DFT results

the reaction CH3OH* → CH3* + OH* on Mo(110) precovered with 2.7 CH2CHCH2 per nm², 1.12 nm² cell by r2SCAN+rVV10//rev-vdW-DF2 (remark: the same calculation in rev-vdW-DF2 missed its lab check on clean surfaces' barriers; any barrier to entering the layer is left out; only an estimate, as no saddle converged) -> energy of the transition state relative to the gas-phase reactant 0.02 eV